Simulation summary

Task: estimate the ωB97M-V/SMD//B3LYP-D4 result for TS-1 of the aqueous oxidation of the Ge–Si bond of Ge(SiH3)(OH)2–SiH3 (cluster representing SiGe) by HO2⁻ (2 further explicit waters, etchant at 1 mol/L, multistep oxidation; at this point: Si-O forms).
Answer: bond order (Wiberg) of the Ge–Si linkage to the departing fragment 0.92, IAO charge on the central Ge atom 0.84 e and leaving-silicon IAO charge 0.42 e